| Crystal | Space group | System | Method | Energy relative to the unstrained cell [meV/atom] | Uniaxial stress, positive in tension [GPa] |
|---|---|---|---|---|---|
| 8H-ZnS | P63mc | +4.5% uniaxial strain along [0001] | PET-OMAD-S (machine-learned potential) | 14.28 | 5.321 |